DFT results

| Compound | Space group | Theory | Remark | Formation energy [eV per atom] |
|---|---|---|---|---|
| orthorhombic Ta3Mo | Imma, orthorhombic | HSE06 hybrid DFT | doubtful: it includes the strain energy of another functional's geometry | -0.1 |